[HSE06] SrBa2TeO6 (space group R-3): electronic permittivity = 3.49, lowest optical vibration at Γ = 36 cm⁻¹, highest vibration at Γ, with the longitudinal shift = 741 cm⁻¹
[HSE06, on the structure from r2SCAN] GdLiO2 (space group Pnma): electronic permittivity = 3.52
[HSEsol] HfSr2S4 (space group Pbam): electronic permittivity = 5.33, lowest optical vibration at Γ = 32 cm⁻¹, highest vibration at Γ, with the longitudinal shift = 348 cm⁻¹
[HSE06] V2Tl4O7 (space group P-3m1): electronic permittivity = 4.53, lowest optical vibration at Γ = 11 cm⁻¹, highest vibration at Γ, with the longitudinal shift = 924 cm⁻¹
[r²SCAN] AgGa2AsSe2 (space group I-4m2): electronic permittivity = 9.35
[HSE06] CdIO3F (space group P2_12_12_1): electronic permittivity = 3.34, lowest optical vibration at Γ = 55 cm⁻¹, highest vibration at Γ, with the longitudinal shift = 838 cm⁻¹
[HSE06] TlBO3 (space group R-3c): electronic permittivity = 4.00, lowest optical vibration at Γ = 104 cm⁻¹, highest vibration at Γ, with the longitudinal shift = 1371 cm⁻¹
[HSE06, on the structure from r2SCAN] Ag7CuP8O28 (space group C2): electronic permittivity = 4.33